Li7TaO6 (R3), interstitial O | r2SCAN with HSE06 band edges | classical barrier height E_b for nonradiative h⁺ capture at q = -1 0.16 eV
PtP2S6 (C2, no. 5) | r2SCAN+rVV10 | root-mean-square displacement of Pt along one axis at 298 K 0.082 angstrom | root-mean-square displacement of P along one axis at 298 K 0.089 angstrom | root-mean-square displacement of S along one axis at 298 K 0.104 angstrom
CuHg2GaSe4 (I-42m, no. 121) | r2SCAN+rVV10 | abs(C_Q) for Hg 86.5 MHz | highest pure quadrupole resonance frequency of mercury 43.3 MHz
Zn2GeSiN4 (P21) | r²SCAN (remark: signs depend on the cell's orientation) | r43^ion -0.16 pm/V | r22^ion 0.42 pm/V | r61^ion -0.13 pm/V | r12^ion -0.41 pm/V | r41^ion -0.01 pm/V | r63^ion 0.02 pm/V